Computed values

compound; system; theory; remark; result
amorphous In-Ga oxide (In:Ga = 1:2); "O atom (bonded to 2 In and 1 Ga; 3.61 Å from the defect) at interstitial H (charge -1; as H on metal; nearest metals Ga at 1.6 Å, Ga at 1.8 Å, Ga at 2.9 Å, Ga at 3.1 Å and In at 3.2 Å)"; DFT (r2SCAN); "not checked against measurements; a learned potential made the glass; usually not the lowest form at this charge; includes a lasting rearrangement of the glass; without the cell's charged background, about 0.2 eV higher per unit of positive charge; with the core hole its sign may differ"; "initial-state O 1s binding-energy shift (relative to its element's mean in the defect-free film) -0.05 eV; initial-state O 1s binding-energy shift (relative to the same atom without the defect) -0.72 eV"
amorphous In-Ga-Zn-O (In:Ga:Zn = 5:1:6); "In atom (neighbours O at 2.06, 2.07, 2.11, 2.16 and 2.33 Å; nearest metal In at 3.02 Å; 4.61 Å from the defect) at an O vacancy holding one H (charge 0; as H on metal; the missing O was bonded to 1 In, 1 Ga and 1 Zn; nearest metals Zn at 1.7 Å, Ga at 1.8 Å, In at 2.3 Å, Zn at 3.4 Å and Zn at 3.5 Å)"; DFT (r2SCAN); "not checked against measurements; a learned potential made the glass; it may ionize in a larger cell; this method's Ga and In couplings were 30 to 70% too small in two measured radicals; the isotropic part lacks core polarization; this form is never the stable one in HSE06"; "isotropic ¹¹⁵In hyperfine coupling 62.2 MHz; principal ¹¹⁵In hyperfine value (smallest in size) 61.5 MHz; principal ¹¹⁵In hyperfine value (middle in size) 61.9 MHz; principal ¹¹⁵In hyperfine value (largest in size) 63.2 MHz"
O vacancy near the interface of amorphous SiO₂ on monolayer MoS₂; d = 7.5 Å from interface 1 into a-SiO₂, local coordination 2 × Si; TASK; "one site in one model; one charge is only metastable; the same calculation in HSE06 missed its lab check"; transition level above valence band of monolayer MoS2 (+1/0) -1.19 eV
isolated Sn adatom at the A-type step (square microfacet) of Cu(111); -; RPBE; the same calculation in r2SCAN+rVV10 missed its lab check on barriers; "hopping barrier on the upper terrace 0.034 eV; hopping barrier along the step's foot 0.207 eV; barrier for descending the step by a hop, from its upper edge 0.456 eV; Ehrlich-Schwoebel barrier by a hop (descent saddle less terrace saddle) 0.378 eV; barrier for descending the step by exchange, from its upper edge 0.180 eV; Ehrlich-Schwoebel barrier by exchange (descent saddle less terrace saddle) 0.103 eV"
reaction Cu(hfac)(cod)* → Cu(cod)* + hfac* on Al-terminated θ-CuAl2(001) precovered with 13.7 H per nm²; 1.83 nm² cell, cod: 1,5-cyclooctadiene, hfac: hexafluoroacetylacetonate; rev-vdW-DF2; "the barrier may be too high, as the path starts above the reactants' lowest state; the saddle has no imaginary mode on a rigid slab; the surface itself rearranges; the layer rearranges into a higher form than its reference, and a lower one may exist; may include a further rebuilding of the surface"; "Cu-O distance in the transition state (breaking bond) 2.19 Å; net Bader charge on the adsorbate in the transition state -1.83 e; zero-point correction to the forward barrier 0.00 eV"
gaseous Y(NH2)(OiPr); name: amido(isopropoxo)yttrium; ωB97M-V//ωB97X-D3(BJ); not checked against measurements; adiabatic ionization energy 5.33 eV
amorphous SiO₂ with a surface OH density of 4.1 nm⁻²; "band of the O-H stretch of hydrogen-bonded OH bonded to Si (the lower in wavenumber of 2 such; 2 modes per cell) at the reacting site after the step O-H* + Si(nPr)(OMe)3 → O-Si(OMe)3* + C3H8, A_cell = 1.5 nm²"; DFT-PBEsol; "not checked against measurements; one small patch, and a learned potential made the glass; the product may have lower forms; rough, from few k-points"; infrared intensity (per cell, summed over both in-plane directions) 4800 km/mol
near-interface Ga dangling bond backed by three N, SiO₂ on the polar faces of GaN; 0.7 Å into the GaN from interface 1, the Ga face, (0001), of GaN against SiO2, total charge 0, reaction: among the atoms of Ga• + H2S, a step that breaks Ga-O, Ga-O and S-H and forms Ga-H and Ga-S; DFT (r2SCAN); "one path at one site in one model; a more direct path may be much lower; the top is that of the reactants' approach, before the bond breaks; only H's modes are counted, with one too many at the saddle; not checked against measurements"; "zero-point correction to the forward barrier (with hydrogen) -0.005 eV; zero-point correction to the forward barrier (with deuterium) -0.003 eV; zero-point correction to the reverse barrier (with hydrogen) 0.034 eV; zero-point correction to the reverse barrier (with deuterium) 0.024 eV; zero-point correction to the reaction energy (with hydrogen) -0.039 eV; zero-point correction to the reaction energy (with deuterium) -0.028 eV"